At the HSE06 level, carbon replacing oxygen neighboring niobium replacing hafnium in monoclinic HfO2 in P2_1/c, no. 14 (charge 0, spin 1/2, on the O site with 4 Hf at a mean 2.20 Å, about C1 symmetry, nucleus: Hf with 6 O at 2.03 to 2.28 Å and 1 C at 2.26 Å, 2.26 Å from the atom with the most spin) (remark: hardly checked against measurements for such a metal; this charge is never the stable one; the isotropic part lacks core polarization) shows a Hf-177 isotropic HFCC of 29.5 MHz and a dipolar ¹⁷⁷Hf hyperfine coupling constant T (A∥ = a_iso + 2T) of 4.45 MHz.